## zinc-blende SiGe [F-43m], (110) surface, 9.8 Å film, hydrogen-capped
HSE06@PBE results
ionization potential: 4.83 eV

## In3P2As [I-4m2], (100) surface, 8.5-Å-thick slab
DFT-r2SCAN results
EA: 4.01 eV

## Hf2S2SeTe [P3m1], neutral Te interstitial, 24-atom cell, from the pure elements
DFT (LDA) results
remark: doubtful: it includes the strain energy of another functional's geometry
formation energy: 2.04 eV

## rock-salt AgCl, (110) surface, 21.2-Å-thick slab
DFT-r2SCAN results
ionization potential: 5.80 eV
experiment: AgCl (Fm-3m): ionisation energy 7.55 eV (UPS)

## Hf2NbN3 [Immm], (001) surface, 9.5-Å-thick slab
DFT-PBEsol results
mean nearest-neighbor separation: 2.168 Å
slab thickness between the outermost nuclei: 7.789 Å
shortest interatomic distance: 2.135 Å

## ordered Mg0.5Cd0.5Se [P3m1], substitutional antimony impurity at the selenium site (next to 3 Cd and 1 Mg), 1 of 18 replaced
DFT-PBE results
total magnetization of the cell: 1 Bohr magnetons
highest spin moment of any atom: 0.210 Bohr magnetons

## Al2CS [R3m]
PET-OMAD-S (machine-learned potential) results
bulk modulus B: 98 GPa

## α-quartz SiO2, (0001) surface, 5.5-Å-thick slab
DFT-PBEsol results
ionization potential: 8.27 eV
experiment: SiO2 (amorphous): ionisation energy 9.4 eV